DFT results

PBEsol gives Zr substituting for Hf in Hf2TiVN4 [Cmmm] (12.5% Zr) a lattice constant a of 6.166 Å, a lattice constant b of 8.704 Å, a lattice constant c of 3.085 Å, a mean distance from the doped site to its 6 nearest neighbours of 2.203 Å and a change in volume per atom of 0.342 %. PBEsol predicts that wurtzite SiGe [P63mc] has a lattice constant a of 3.913 Å and a lattice constant c of 6.461 Å.